Calculated properties

We ran r²SCAN on the (001) surface of ordered Zr0.5Ti0.5O2 [P2_1] (15.4 Å slab) and found that its mean NN distance is 1.977 Å, its extent of the slab's atomic coordinates along the surface normal is 14.49 Å and its min. internuclear distance is 1.876 Å.
When the (10-10) surface of ordered LiMg0.5Zn0.5Ag2 [R-3m] (3.9 Å slab) is calculated with PBE, the mean NN distance is 2.657 Å, the extent of the slab's atomic coordinates along the surface normal is 3.506 Å and the min. internuclear distance is 2.583 Å.
We ran r²SCAN on a (111) film of Al (about 9 Å thick, with In for the outermost Al) and found that its mean NN distance is 2.825 Å, its distance between the outermost atomic planes is 7.851 Å and its distance from a substituted site to the nearest host atom in the film is 3.204 Å.
When the (110) surface of CoSbO4 [Imma] (4.2 Å film) is calculated with PBEsol, the mean NN distance is 1.864 Å, the extent of the slab's atomic coordinates along the surface normal is 2.391 Å and the min. internuclear distance is 1.814 Å.